Ge7SiC8 (R3m), at 1 GPa by LDA -> calculated band gap 0.00 eV
Sc4Ni3In (R-3m, rhombohedral), at the lattice parameters of Sc4Pd3In by PBEsol -> calculated band gap 0.00 eV
SnSi5N8 (Pm), +6.75% shear strain between [010] and [001] by evGW@r2SCAN -> calculated band gap 5.40 eV
AgZnIn2 (R-3m) by TM -> calculated band gap 0.00 eV
Ni2AgCu5 (C2/m, monoclinic), -2% equibiaxial strain in (010) by HISS -> calculated band gap 0.00 eV
La2TiZnAs2O2 (P-4m2), on the lattice of La2TiZnSb2O2 by HSE06 -> calculated band gap 0.00 eV
LuCuO3 (Pm-3m, cubic) by LDA (VWN) -> calculated band gap 0.00 eV
Sr2Pt4SnGeSi2 (P-4m2), at 4 GPa by TPSS -> calculated band gap 0.00 eV
Ti5IrGa2 (I4/mmm, tetragonal) by r2SCAN+SOC -> calculated band gap 0.00 eV
Ti4InN2S (P-6m2, hexagonal), -2.4% equibiaxial strain in (11-20) by HSEsol -> calculated band gap 0.00 eV
Zr2SSe3 (Pm, monoclinic) by LDA -> calculated band gap 0.34 eV
Ni3Co4Ga (P4/mmm, tetragonal) by PBEsol+DMFT -> calculated band gap 0.00 eV
Zr3TiC2Ge2 (P3m1, trigonal) by SOGGA11 -> calculated band gap 0.00 eV
YWN3 (C2/c), at 5 GPa by DD-r2SCANH -> calculated band gap 3.67 eV
Al2SSe2 (I41md, tetragonal), -3.6% uniaxial deformation along [110], cell otherwise fixed by r²SCAN -> calculated band gap 3.00 eV
CHF3 (P63), at 3 GPa by rVV10 -> calculated band gap 9.55 eV